Calculated properties

[ωB97M-V/SMD//B3LYP-D4] H3O⁺ acid-hydrolysis intermediate of Ga(OH)2(H2O)-SbH2 (GaSb cluster) on the path to aqueous Ga-Sb bond cleavage, 3 further explicit waters, etchant at 1 mol/L, hydrolysis; at this point: with the bond whole and no new group other than water on the metal: Ga-Sb Wiberg bond order (bond to the leaving group) = 0.33, intrinsic atomic orbital charge on the leaving Sb = 0.48 e